DFT results

r²SCAN gives the (010) surface of K12Zn5GeS12 [P1] an E_surf of 0.25 J/m2.

r²SCAN predicts that the (114) surface plane of Fe7Al [I4/mmm] has a work function of 4.78 eV.

r²SCAN predicts that the (001) surface plane of TaB (tantalum monoboride) [Cmcm] has a work function of 3.60 eV. Experiment gives TaB (Cmcm) a work function of 2.89 eV.

PBE0 gives YBiO2Cl2 [Pmm2] an E_f of -2.27 eV atom⁻¹.

r²SCAN gives ReRh [Pbcm] a ρ_calc of 17.06 g cm⁻³, an energy relative to competing phases of 40 meV per atom, a crystal binding energy relative to isolated atoms of 6.57 eV atom⁻¹ and a DOS at EF of 0.66 per eV per atom.

r²SCAN+rVV10 predicts that the (102) surface plane of In2SnSe [I-42d] has an E_surf of 0.54 J/m2.

r²SCAN gives Na3Li2NbO4(O2) [C2/c] an energy gain upon hole self-trapping of 1.52 eV and an energy of the self-trapped hole level above the valence band maximum of 3.13 eV.

r²SCAN gives Sr2Pt2Al [P3121] a ρ_calc of 8.25 g cm⁻³, an energy relative to competing phases of 15 meV per atom, a crystal binding energy relative to isolated atoms of 4.66 eV atom⁻¹ and a DOS at EF of 0.61 per eV per atom.